1. Sr3V2O8 (R-3m), niobium-on-strontium substitution (10-fold site), 1-in-6 replacement: PBEsol (remark: doubtful) substitution energy 5.75 eV
2. NiSi2 (Fm-3m), cobalt-on-silicon substitution, 1-in-32 replacement: PBEsol (remark: doubtful) substitution energy -0.61 eV